Simulation summary

We ran TPSS on AlB3As4 (No. 215) and found that its atomic volume is 16.2 Å³/atom. We ran r²SCAN+rVV10 on Pb3BrI5 (No. 156) and found that its elastic constant C13 is 9.98 GPa, its elastic constant C33 is 18.90 GPa, its elastic constant C44 is 6.07 GPa and its VRH Poisson's ratio is 0.303. We ran GFN1-xTB (tight binding) on Ga4PAs2Sb (Pmm2) and found that its lowest ω_opt(Γ) (< 0 if imaginary) is 36.27 1/cm. When Hf2InC MAX phase is calculated with DFT (PBEsol), the cell length a is 3.294 angstrom, the c lattice constant is 14.70 angstrom, the mass density is 11.64 g cm⁻³ and the average nearest-neighbor distance is 2.470 angstrom. Experiment gives it a = 3.3, c = 14.73 Å (MAX phase) and a density of 11.57 g/cm³ (theoretical density from lattice parameters). We ran optB88-vdW on SrCaTi2O6 (I-42m) (-3% biaxial strain in the (001) plane) and found that its harmonic mean of the directional hole effective masses is 0.979 m0, its E_strained − E_unstrained is 21.69 meV atom⁻¹ and its average in-plane normal stress (+ tensile, − compressive) is -10.03 GPa. We ran r2SCAN meta-GGA on In2NAs (No. 160) (ε_biax = -3% in the (0001) plane, all other strains zero) (remark: without LO-TO splitting) and found that its highest phonon wavenumber at q = 0 (without LO–TO splitting) is 508 1/cm. When Sr2PbMoO6 (Fm-3m) is calculated with DFT (PBEsol), the electron effective mass m* is 1.54 m0. We ran SevenNet-0 (machine-learned potential) on ordered IrGe0.4Si0.6 (No. 123) (remark: without LO-TO splitting) and found that its highest phonon wavenumber at q = 0 (without LO–TO splitting) is 409 1/cm. We ran DFT (PBEsol) on Pt3Pd3GeSi2 (No. 38) ((001)-plane biaxial strain: -1.2%) and found that its near-Fermi-level density of states (DOS, window half-width ≈ 0.2 eV) is 0.200 states/eV per atom, its E_strained − E_unstrained is 1.385 meV atom⁻¹ and its average in-plane normal stress (+ tensile, − compressive) is -1.165 GPa. We ran PET-MAD-S 1.6 (machine-learned potential) on Cr3TaCN3 (No. 156) and found that its atomic volume is 8.9 Å³/atom. When PbGe9 (Cm) is calculated with DFT (PBE), the near-Fermi-level density of states (DOS, window half-width ≈ 0.2 eV) is 0.077 states/eV per atom. We ran optB88-vdW on TiFe3Ge8 (No. 21) and found that its magnetic moment per atom is 0.21 μ_B/atom.